Computed values

DFT-LDA run on GeSi2 [P3m1], neutral Ge vacancy (site 3 of 4), 48-atom cell, Ge-rich (remark: doubtful) finished: formation energy E_f = 3.13 eV
DFT (PBE) run on Ge4Si [No. 74], neutral native Si interstitial, silicon-rich, 30 atoms/cell (remark: doubtful: it includes the strain energy of another functional's geometry) finished: formation energy E_f = 3.46 eV
vdW-DF-cx run on LaIrSi3 [No. 107], neutral La monovacancy, vs. pure elements, 25 atoms/cell (remark: doubtful: it includes the strain energy of another functional's geometry) finished: formation energy E_f = 4.90 eV
DFT (PBEsol) run on AlIn3P4 [No. 215], neutral In monovacancy, vs. pure elements, 32 atoms/cell finished: formation energy E_f = 4.38 eV
PET-OMAD-S (machine-learned potential) run on Ti3HfCN3 [P4/mmm], neutral Hf-on-Ti antisite (next to 6 N), 32-atom cell, from the pure elements finished: formation energy E_f = -0.10 eV
r2SCAN meta-GGA run on PbCdSeTe [No. 160], neutral Pb monovacancy, biaxial ε_∥ = +3%, (0001) plane in the ordered lattice's basis, cell size 28 atoms, μ_i at pure-element values (remark: doubtful: it includes the strain energy of another functional's geometry) finished: formation energy E_f = 1.92 eV
revPBE run on CuRh2S4 [I41/amd], neutral Cu vacancy, 28-atom cell, from the pure elements (remark: doubtful: it includes the strain energy of another functional's geometry) finished: formation energy E_f = 1.28 eV
DFT (PBEsol) run on Fe6PtPd [No. 123], neutral Fe monovacancy (site 2 of 2), vs. pure elements, 32 atoms/cell finished: formation energy E_f = 1.60 eV